With PBE, we obtain for AgBiGe2P4 (space group I-4, no. 82) ((001) biaxial strain, ε = +2%) a N(E) within ~0.2 eV of EF of 0.148 states/eV per atom, an E_strain of 3.221 meV atom⁻¹ and an average in-plane normal stress (+ tensile, − compressive) of 1.044 GPa.
With r2SCAN, we obtain for In2PAs (space group P-4m2, no. 115) (uniaxial [001] strain of +2.25%) a calculated min. direct gap of 0.432 eV.
With revPBE, we obtain for AgNaO (space group P4/mmm, no. 123) a calculated VBM–CBM gap of 0.00 eV.
With LDA, we obtain for Ir2Si (space group P63/mmc, no. 194) (at 10 GPa) a N(E) within ~0.2 eV of EF of 0.454 states/eV per atom.
Calculations on MoReS2Se2 (space group P-6m2, no. 187) ((0001) biaxial strain, ε = +1%) with r2SCAN+D3(BJ) yield a N(E) within ~0.2 eV of EF of 0.556 states/eV per atom, an E_strain of 1.858 meV atom⁻¹ and an average in-plane normal stress (+ tensile, − compressive) of 1.450 GPa.
With LDA, we obtain for Mo3ReS8 (space group P-6m2, no. 187) (remark: doubtful: it includes the strain energy of another functional's geometry) a formation energy of -0.92 eV per atom.
Calculations on orthorhombic platinum silicide (space group Pnma, no. 62) (ε_biax = +2% in the (001) plane, all other strains zero) with PBEsol yield an average nearest-neighbor distance of 2.430 Å, a shortest Pt–neighbor distance in the first coordination shell of 2.430 Å and a longest Pt–neighbour distance in the first coordination sphere of 2.935 Å.
Calculations on YMgGe (space group Cmcm, no. 63) with PBE yield a N(E) within ~0.2 eV of EF of 0.559 states/eV per atom.
With vdW-DF2, we obtain for TiTaC2 (space group R-3m, no. 166) a volume of 11.4 Å^3/atom.
Calculations on a 2D form of Mo2S3Se (uniaxial ε = +1.5% along the shortest lattice translation) with GFN1-xTB (tight binding) yield a hole eff. mass (directional harmonic avg.) of 1.257 m_0, an E_strain of 1.644 meV atom⁻¹ and a uniaxial stress (tension positive) of 1.096 N/m.
Calculations on Sb2Se2Te (space group R-3m) (+2% biaxial strain in the (0001) plane) with PET-OMat-S+D3(BJ) (machine-learned potential) yield an E_strain of 4.226 meV atom⁻¹ and an average in-plane normal stress (+ tensile, − compressive) of 1.115 GPa.
With PBE+D3(BJ), we obtain for Cd2SSe (space group R3m, no. 160) ((0001) biaxial strain, ε = +1%) an E_strain of 1.372 meV atom⁻¹ and an average in-plane normal stress (+ tensile, − compressive) of 0.849 GPa.
Calculations on Ge2SiN4 (space group Imma) (started as Imma (form 1)) with PBE yield a calculated VBM–CBM gap of 2.38 eV.
Calculations on Li4Cr3FeO8 (space group C2, no. 5) with PBE+U yield a formation energy of -2.30 eV per atom.
Calculations on 15R-zinc sulfide (space group R3m, no. 160) with BLYP yield a hole eff. mass (directional harmonic avg.) of 0.388 m_0. In the lab, ZnS (phase not stated) shows a hole mass of 0.58 m_e (300 K, zincblende and wurtzite not distinguished).
With PET-MAD-S 1.6 (machine-learned potential), we obtain for SnSi5Ge6 (space group P3m1, no. 156) a volume of 22.5 Å^3/atom.